formula  symmetry  method  energy of formation [eV/atom]
CaCd2F6  P42/mnm  r2SCAN meta-GGA  -3.0
tetragonal Y-Zn-In compound Y6ZnIn  I4/mmm, No. 139  r2SCAN meta-GGA  -0.2
hexagonal ZnMn3N2 (zinc manganese nitride)  P63/mmc, No. 194  r2SCAN meta-GGA  -0.4
triclinic Ag7V18O48 (silver vanadium oxide)  P1, No. 1  r²SCAN+U  -2.0
tetragonal Mg2Co5GeB2  P4/mbm, No. 127  r2SCAN meta-GGA  -0.2
monoclinic CsFeTi2O6 (cesium iron titanium oxide)  C2/c, No. 15  r²SCAN+U  -2.6
Y3BiS2  P-3m1  r2SCAN meta-GGA  -1.8
triclinic La4MgMn3O12 (lanthanum magnesium manganese oxide)  P-1, No. 2  r²SCAN+U  -3.1
orthorhombic La2Cu2O5 (lanthanum copper oxide)  Ima2, No. 46  r2SCAN meta-GGA  -2.3
Cs3TlMn2I8  P-3m1  r²SCAN+U+rVV10  -1.2
triclinic C24H36N2O6  P-1, No. 2  r²SCAN+rVV10  -0.3
La2ZnCoO6  R-3  r²SCAN+U  -2.6
La6IrS5  C2/m  r²SCAN+rVV10  -2.2
Y3Pt4Zn2  C2/m  r2SCAN meta-GGA  -1.1
monoclinic C15H12O2  P21, No. 4  r²SCAN+rVV10  -0.1
monoclinic Na3Ho2SbSe6  C2/m, No. 12  r²SCAN+rVV10  -1.6
monoclinic Y6CSe2  P21/c, No. 14  r²SCAN+rVV10  -1.0
orthorhombic Mo-Pt compound MoPt3  Pmmn, No. 59  r2SCAN meta-GGA  -0.3
monoclinic Sr5W3O14 (strontium tungsten oxide)  Cc, No. 9  r2SCAN meta-GGA  -2.9
monoclinic Ag-Au-In compound Ag2Au8In3  C2/m, No. 12  r2SCAN meta-GGA  -0.1
monoclinic RbPbFeBr5 (rubidium lead iron bromide)  C2/c, No. 15  r²SCAN+U+rVV10  -1.2
cubic Ti-Ir-Pt compound Ti6IrPt  Pm-3, No. 200  r2SCAN meta-GGA  -0.7
Sc2HfS5  Cmcm  r2SCAN meta-GGA  -2.0
Cs2Np2S5  Cmce  r²SCAN+rVV10  -1.8